Simulation summary

crystal & space group & system & method & remark & result \\
\hline
TiRh2 & - & film, in (010) orientation,, about 8 Å thick & PBEsol & - & lattice constant a 5.251 Å; lattice constant b 7.792 Å; mean distance to the nearest neighbour 2.475 Å; height between the outermost atoms 6.096 Å \\
Sc3NiAu2 & P4/mmm & Cu substituting for Au, 1 in 8 & r2SCAN & - & substitution energy 1.1 eV \\
V2Ti2O7 & C2/m, No. 12 & (010) face, 4.3 Å film & PBEsol & - & surface energy 1.2 J/m² \\
IrPdPtAgO6 & R3 & - & optB86b-vdW & - & calculated band gap 0.0 eV \\
In2Ga3BAs6 & Pm, No. 6 & - & SCAN+rVV10 & - & onset of strong absorption (10 per μm) 1.785 eV; reflectance at 589 nm 39.60 %; refractive index at 589 nm 4.169; extinction coefficient at 589 nm 0.944; refractive index at 193 nm 1.317; extinction coefficient at 193 nm 2.593 \\
In3S4 & I41/amd & Cr substituting for In (6-fold site), 1 in 12 & r2SCAN & doubtful: it includes the strain energy of another functional's geometry & substitution energy -1.0 eV \\
RbPS3 & Immm, No. 71 & (110) face, 21.4 Å film & SevenNet-l3i5+D3(BJ) (machine-learned potential) & - & surface energy 0.2 J/m² \\
TeSe5 & C2 & (100) surface, 15.8 Å film & rev-vdW-DF2 & - & ionization potential 5.6 eV \\
MoPt2-type WPt2 & - & substitutional silicon on the tungsten site, 1 in 9 & HSE12 & - & density of states within about 0.4 eV of the Fermi level 0.350 states/eV per atom \\
WSi2C3 & P3m1, No. 156 & neutral carbon-site vacancy (next to 4 Si), 24-atom cell, from the pure elements & PBEsol & - & formation energy 1.8 eV \\
Mo3Cr & P4/mmm, No. 123 & (110) face, 8.7 Å film & HSE06 & - & calculated band gap 0.0 eV \\
alpha-yttrium sulfofluoride & P4/nmm, No. 129 & (100) face, 20.5 Å film & r2SCAN+D3(BJ)+SOC & - & ionization potential 5.8 eV \\
GeC7 & Cm, No. 8 & - & r2SCAN & - & calculated band gap 1.8 eV \\
PrCoGe & P4/nmm, No. 129 & (100) face, 6.1 Å film & PBEsol & - & density of states within about 0.2 eV of the Fermi level 2.795 states/eV per atom; largest spin moment on one atom 2.109 μB \\
AgIn4SbSe8 & R3m & neutral Sb-on-In antisite (4-fold site), 28-atom cell & r2SCAN+SOC & - & density of states within about 0.4 eV of the Fermi level 0.045 states/eV per atom \\
Hf6InN & R-3, No. 148 & - & r2SCAN+SOC & - & density of states within about 0.4 eV of the Fermi level 0.716 states/eV per atom \\